[rev-vdW-DF2] BCl on Mo(110) with 23.2 preadsorbed B atoms per nm², 1.12 nm² of surface per periodic cell: shortest bond between an B atom of the adsorbate and an B atom of the surface = 1.90 angstrom, minimum bond length from adsorbed-species boron to surface molybdenum = 2.74 angstrom, intra-adsorbate B–Cl bond length = 1.80 angstrom